Simulation summary

Crystal & System & Functional & Remark & Result \\
\hline
oxidative addition reaction IrH(PF$_{3}$)$_{3}$ + CH$_{3}$OH → IrH$_{2}$(CH$_{3}$O)(PF$_{3}$)$_{3}$ in the gas phase & - & transition-state theory with Eckart tunneling on ωB97M-V//ωB97X-D3(BJ) & this method missed its lab check on rates; in ωB97M-V at 300 °C it's limited by the product's own Gibbs energy, so only an upper bound; a species has a lower, rearranged form; needs a change of spin, so may be far slower; may be far slower at low pressure; a path in another spin may be far faster; strong spin-orbit coupling is left out; a species is a high-lying triplet, not what would really form & log10 per-collision reaction probability (singlet PES, HPL, 100 °C) -41.3; log10 per-collision reaction probability (singlet PES, HPL, 200 °C) -33.5; log10 per-collision reaction probability (singlet PES, HPL, 300 °C) -28.4; log10 per-collision reaction probability (singlet PES, HPL, 400 °C) -24.7 \\
non-crystalline Ga-Zn oxide of metal composition Ga:Zn = 5:1 & O atom (bonded to 2 Ga at 1.75 to 1.78 Å), non-defective cell, melt-quench realization 5 & r2SCAN with semicore states & such values missed their lab check; a learned potential made the glass & ¹⁷O C_Q 5.13 MHz \\
layer of atomic H on the Si-terminated hexagonal MoSi2(10-11) surface & H coverage of 9.8 atoms/nm² & rev-vdW-DF2 & this method missed its lab check on pure metals & mean E$_{ads}$ per H vs. ½ H$_{2}$(g), negative = exothermic -0.28 eV \\
the gas-phase protolysis AlFI2 + HI → AlI3 + HF & - & ωB97X-D3(BJ) & - & reaction entropy ΔS$_{r}$ (298 K, 1 bar) -15.7 J/(mol K); reaction zero-point energy change ΔE$_{ZPE}$ 6.1 kJ/mol \\
non-crystalline In-Zn oxide of metal composition In:Zn = 1:3 & O atom (bonded to 1 In and 3 Zn; 3.21 Å from the defect) at interstitial H (charge -1; as H on metal; nearest metals In at 1.8 Å, Zn at 2.5 Å, Zn at 2.6 Å, Zn at 2.7 Å and Zn at 3.2 Å) & LAK on r2SCAN geometries & such values missed their lab check; a learned potential made the glass; usually not the lowest form at this charge & ¹⁷O C_Q -2.27 MHz \\
initially bare NiSi(010), in the setting Pnma, whose b is the shortest axis, after adsorbing 3.5 N per nm² & 1.13 nm² cell & r2SCAN+rVV10 & a rebuilt layer, which a real surface needn't reach; the starting surface has a lower form & work function (WF) 4.81 eV; ΔΦ relative to the unmodified surface 0.03 eV \\
A-type La$_{2}$O$_{3}$ & complex formed by a substitutional Al impurity at the La site and an O vacancy defect, charge +1, spin 1/2, on the O site with 6 La at a mean 2.73 Å, about Cs symmetry, nucleus: Al with 4 O at 1.80 to 1.81 Å, part of the defect, 6.01 Å from the atom with the most spin & HSE06 hybrid DFT & - & aluminum-27 nuclear quadrupole coupling eQV_zz/h 8.25 MHz; nuclear quadrupole coupling asymmetry η 0.07; Voronoi atomic spin population ρ 0.005 electrons \\
reaction Ti(CH3)Cl3* → TiCl3* + CH3* on Al-terminated γ-TiAl(110) precovered with 8.8 Cl per nm² & surface cell area 1.37 nm² & optB88-vdW//rev-vdW-DF2 & the same calculation in rev-vdW-DF2 missed its lab check on clean surfaces' barriers; the surface itself rearranges; the layer rearranges into a lower form than its reference; an adsorbed state may be short-lived; the layer has a lower arrangement that the search missed; counts from the reactant's rearranged layer; the top may be too high, as its layer is in a higher form than the reactant's; the search may have missed a lower arrangement of the layer; may include a further rebuilding of the surface; the layer is metastable; no saddle, and the path may rise further & energy barrier of the proposed pathway from the adsorbed reactant 1.92 eV \\